Crystal; Space group; Case; Theory; Result
NbW6Al; No. 123; -; r2SCAN; average volume per atom 16.0 A^3/atom
In3Sn5; No. 47; -; LDA; density of states N(E) averaged over approximately EF ± 0.2 eV 0.459 states/eV per atom
ScSb; No. 194; -; revTPSS; "density of states N(E) averaged over approximately EF ± 0.2 eV 0.229 states/eV per atom; mean Fermi speed 5.116 10⁵ m/s"
Hf2CrAg; No. 123; -; PBEsol; average volume per atom 17.5 A^3/atom
CoCuAl4O8; No. 216; -; r2SCAN; "unit-cell edge length a 8.082 Å; D_calc 4.510 g/cm3; mean distance to the closest neighbouring atom 1.915 Å"
Ga2NSb; No. 156; -; r2SCAN; average volume per atom 19.1 A^3/atom
Cd8Mg2SeSTe8; No. 1; at a pressure of 6 GPa; r2SCAN; "unit-cell edge length a 7.587 Å; b 8.811 Å; c 9.695 Å; D_calc 5.836 g/cm3; mean distance to the closest neighbouring atom 2.614 Å; minimum first-shell distance around Se 2.471 Å"
Pd4Au5; No. 139; -; SevenNet-0 (machine-learned potential); "Hill-averaged shear modulus GH 26.60 GPa; isotropic Young's modulus in the Voigt–Reuss–Hill (VRH) scheme 75.15 GPa; c11 177.5 GPa; c12 115.6 GPa; c13 134.4 GPa; c33 167.4 GPa"
Ba2TaGeO6; No. 123; at the lattice parameters of Ba2TaSnO6; optB86b-vdW; density of states N(E) averaged over approximately EF ± 0.2 eV 0.083 states/eV per atom
Fe3Co2Al3; No. 160; at a pressure of 6 GPa; PBEsol; average volume per atom 10.8 A^3/atom
SrFeSb2O6; No. 146; at the lattice parameters of CaFeSb2O6; HSE06; largest on-site spin moment 3.665 μ_B
Ru4CoAu4; No. 139; ε_biax = -3.6% in the (100) plane; r2SCAN; net magnetization 0.52 μ_B/atom